Calculated properties

## CuGaSnSeS$_{3}$ [Pc]
hybrid DFT (HSE06) results
computed energy gap: 2.05 eV

## Mg$_{3}$ZnSc$_{8}$Se$_{16}$ [P-4m2]
G0W0 with spin-orbit coupling results
computed energy gap: 2.23 eV

## Li$_{4}$Ca$_{4}$Sb$_{3}$As [P-62m]
hybrid DFT (HSE06) results
computed energy gap: 1.71 eV

## CuAlP$_{2}$Se$_{6}$ [R3]
hybrid DFT (HSE06) results
computed energy gap: 2.27 eV

## Zn$_{3}$Si$_{5}$C$_{2}$N$_{6}$ [I-43m]
DD-r2SCANH with spin-orbit coupling results
computed energy gap: 4.55 eV

## Cs3GdF6 [Ia-3]
r2SCAN+rVV10 results
computed energy gap: 5.08 eV

## LiSb$_{3}$O$_{8}$ [Immm]
evGW0 results
computed energy gap: 3.25 eV

## AgMg26Se26I [F-43m]
HSEsol results
computed energy gap: 2.67 eV